First-principles data

| crystal | symmetry | functional | average volume per atom [A^3/atom] |
|---|---|---|---|
| MoS₃SeW | P2/m, no. 10 | HSE06+D3 | 18.4 |
| InN₃Sc₂ | P4/nmm, no. 129 | r²SCAN | 11.9 |
| Sc2InAlN4 | P4/mmm | r²SCAN+D3(BJ)-ATM | 11.0 |
| Ir₂Pt | I4/mmm, no. 139 | r²SCAN+SOC | 14.6 |
| BHf₃Se₃ | P2₁/m, no. 11 | r²SCAN | 20.1 |
| GeSc₂Te₄ | I-4m2, no. 119 | r²SCAN | 29.2 |
| Ca₃LaMg₄ | P4/mmm, no. 123 | PBEsol | 30.2 |
| Al₅V₄ | I4/mmm, no. 139 | r²SCAN | 14.2 |